## IrSi2 in Fm-3m
LDA results
bulk elastic modulus: 193 GPa

## ScNiC2 in Amm2
r²SCAN results
bulk elastic modulus: 182 GPa